Calculated properties

TlBi2GaO6 in Pcc2
functional: r2SCAN
formation energy: -1.32 eV per atom

KNbSe2 in P63/mmc
functional: r2SCAN+rVV10
formation energy: -1.20 eV per atom